Calculated properties

Within r²SCAN, a Zn atom (bonded to 4 O; 3.14 Å from the defect) at an O vacancy (charge +2; the missing O was bonded to 1 In, 1 Ga and 2 Zn; nearest metals Zn at 2.0 Å, Ga at 2.1 Å, Zn at 2.1 Å, In at 2.9 Å and Zn at 3.1 Å) in low-density amorphous structure of InGaZnO$_4$ at 4.75 grams per cubic centimetre (remark: not checked against measurements; a learned potential made the glass; without the cell's charged background, about 0.2 eV higher per unit of positive charge; with the core hole its sign may differ) is found to have a Zn 1s BE shift (initial state only) vs. mean Zn BE of the defect-free film of 0.69 eV and a defect-induced initial-state shift in the Zn 1s binding energy of the same atom of 0.10 eV.

Within r²SCAN, a Zn atom (bonded to 4 O; 3.62 Å from the defect) at interstitial H (charge +1; as a hydroxyl; nearest metals Zn at 2.5 Å, Zn at 2.6 Å, In at 2.6 Å, In at 2.6 Å and In at 2.8 Å) in amorphous In-Ga-Zn oxide (In:Ga:Zn = 5:1:6) (remark: not checked against measurements; a learned potential made the glass; without the cell's charged background, about 0.2 eV higher per unit of positive charge; with the core hole its sign may differ) is found to have a Zn 1s BE shift (initial state only) vs. mean Zn BE of the defect-free film of -0.11 eV and a defect-induced initial-state shift in the Zn 1s binding energy of the same atom of 0.00 eV.

Within r²SCAN, a Zn atom (bonded to 4 O; 3.69 Å from the defect) at an O vacancy holding two H (charge +2; as one H on metal and a hydroxyl; the missing O was bonded to 1 Ga and 2 Zn; nearest metals Ga at 1.8 Å, Zn at 1.9 Å, Zn at 2.9 Å, Ga at 3.3 Å and Zn at 3.4 Å) in amorphous In-Ga-Zn oxide (In:Ga:Zn = 1:1:4) (remark: not checked against measurements; a learned potential made the glass; without the cell's charged background, about 0.2 eV higher per unit of positive charge; with the core hole its sign may differ) is found to have a Zn 1s BE shift (initial state only) vs. mean Zn BE of the defect-free film of 0.26 eV and a defect-induced initial-state shift in the Zn 1s binding energy of the same atom of 0.05 eV.

A Zn atom (bonded to 4 O; 3.34 Å from the defect) at an O vacancy holding one H (charge -1; as H on metal; the missing O was bonded to 4 Zn; nearest metals Zn at 1.4 Å, Zn at 1.6 Å, Zn at 1.8 Å, Zn at 2.2 Å and Zn at 3.6 Å) in amorphous Ga-Zn oxide (Ga:Zn = 1:5) was studied in r²SCAN (remark: not checked against measurements; a learned potential made the glass; metals trap two of the electrons, and in HSE06 such forms are almost never as stable as charge +1; without the cell's charged background, about 0.2 eV higher per unit of positive charge; with the core hole its sign may differ), where its Zn 1s BE shift (initial state only) vs. mean Zn BE of the defect-free film equals -0.04 eV and its defect-induced initial-state shift in the Zn 1s binding energy of the same atom equals -0.04 eV.

Within r²SCAN, a Zn atom (bonded to 4 O; 3.57 Å from the defect) at interstitial H (charge -1; as H on metal; nearest metals Zn at 1.7 Å, Zn at 1.8 Å, In at 2.7 Å, Zn at 2.7 Å and Zn at 2.9 Å) in amorphous oxide of In and Zn in the atomic ratio 1:3 (remark: not checked against measurements; a learned potential made the glass; usually not the lowest form at this charge; without the cell's charged background, about 0.2 eV higher per unit of positive charge; with the core hole its sign may differ) is found to have a Zn 1s BE shift (initial state only) vs. mean Zn BE of the defect-free film of -0.48 eV and a defect-induced initial-state shift in the Zn 1s binding energy of the same atom of 0.04 eV.

A Zn atom (bonded to 4 O; 2.86 Å from the defect) at an O vacancy (charge +2; the missing O was bonded to 1 In and 2 Zn; nearest metals Zn at 2.2 Å, In at 2.6 Å, Zn at 2.9 Å, Zn at 3.2 Å and In at 3.2 Å) in amorphous 3:1:2 indium-gallium-zinc oxide was studied in r²SCAN (remark: not checked against measurements; a learned potential made the glass; without the cell's charged background, about 0.2 eV higher per unit of positive charge; with the core hole its sign may differ), where its Zn 1s BE shift (initial state only) vs. mean Zn BE of the defect-free film equals 0.31 eV and its defect-induced initial-state shift in the Zn 1s binding energy of the same atom equals 0.74 eV.

Within r²SCAN, a Zn atom (bonded to 5 O; 3.68 Å from the defect) at interstitial H (charge +1; as a hydroxyl; nearest metals Ga at 2.4 Å, Zn at 2.5 Å, Zn at 2.5 Å, Zn at 2.6 Å and Zn at 2.8 Å) in amorphous oxide of Ga and Zn in the atomic ratio 1:2 (remark: not checked against measurements; a learned potential made the glass; includes a lasting rearrangement of the glass; without the cell's charged background, about 0.2 eV higher per unit of positive charge; with the core hole its sign may differ) is found to have a Zn 1s BE shift (initial state only) vs. mean Zn BE of the defect-free film of 0.14 eV and a defect-induced initial-state shift in the Zn 1s binding energy of the same atom of 0.15 eV.

Within r²SCAN, a Zn atom (bonded to 4 O; 1.97 Å from the defect) at an O vacancy (charge 0; the missing O was bonded to 1 In, 1 Ga and 1 Zn; nearest metals Ga at 1.5 Å, In at 1.7 Å, Zn at 2.0 Å, Ga at 3.1 Å and Zn at 3.5 Å) in amorphous 2:1:1 indium-gallium-zinc oxide (remark: not checked against measurements; a learned potential made the glass; with the core hole its sign may differ) is found to have a Zn 1s BE shift (initial state only) vs. mean Zn BE of the defect-free film of 0.71 eV and a defect-induced initial-state shift in the Zn 1s binding energy of the same atom of 0.49 eV.

Within r²SCAN, a Zn atom (bonded to 3 O; to 4 O without the defect; 3.78 Å from the defect) at interstitial H (charge -1; as a hydroxyl; nearest metals Ga at 2.3 Å, Zn at 2.4 Å, Zn at 2.5 Å, Ga at 2.6 Å and In at 2.8 Å) in amorphous 1:1:2 indium-gallium-zinc oxide (remark: not checked against measurements; a learned potential made the glass; metals trap two of the electrons, and in HSE06 such forms are almost never as stable as charge +1; includes a lasting rearrangement of the glass; without the cell's charged background, about 0.2 eV higher per unit of positive charge; with the core hole its sign may differ) is found to have a Zn 1s BE shift (initial state only) vs. mean Zn BE of the defect-free film of 0.44 eV and a defect-induced initial-state shift in the Zn 1s binding energy of the same atom of 0.41 eV.

A Zn atom (bonded to 4 O; 3.27 Å from the defect) at an O vacancy (charge +2; the missing O was bonded to 4 Zn; nearest metals Zn at 1.9 Å, Zn at 2.3 Å, Zn at 2.3 Å, Zn at 2.6 Å and Zn at 3.1 Å) in amorphous oxide of In and Zn in the atomic ratio 1:5 was studied in r²SCAN (remark: not checked against measurements; a learned potential made the glass; without the cell's charged background, about 0.2 eV higher per unit of positive charge; with the core hole its sign may differ), where its Zn 1s BE shift (initial state only) vs. mean Zn BE of the defect-free film equals -0.47 eV and its defect-induced initial-state shift in the Zn 1s binding energy of the same atom equals -0.11 eV.

A Zn atom (bonded to 4 O; 3.07 Å from the defect) at interstitial H (charge +1; as a hydroxyl; nearest metals Zn at 2.5 Å, Zn at 2.5 Å, In at 2.7 Å, In at 2.9 Å and Zn at 3.1 Å) in amorphous oxide of In and Zn in the atomic ratio 1:2 was studied in r²SCAN (remark: not checked against measurements; a learned potential made the glass; includes a lasting rearrangement of the glass; without the cell's charged background, about 0.2 eV higher per unit of positive charge; with the core hole its sign may differ), where its Zn 1s BE shift (initial state only) vs. mean Zn BE of the defect-free film equals 0.38 eV and its defect-induced initial-state shift in the Zn 1s binding energy of the same atom equals 0.20 eV.

Within r²SCAN, a Zn atom (bonded to 5 O; to 4 O without the defect; 3.76 Å from the defect) at interstitial H (charge -1; as H on metal; nearest metals Ga at 1.6 Å, Zn at 1.9 Å, Zn at 2.6 Å, Ga at 2.7 Å and Ga at 3.1 Å) in amorphous In-Ga-Zn oxide (In:Ga:Zn = 1:3:6) (remark: not checked against measurements; a learned potential made the glass; usually not the lowest form at this charge; without the cell's charged background, about 0.2 eV higher per unit of positive charge; with the core hole its sign may differ) is found to have a Zn 1s BE shift (initial state only) vs. mean Zn BE of the defect-free film of -0.32 eV and a defect-induced initial-state shift in the Zn 1s binding energy of the same atom of -0.14 eV.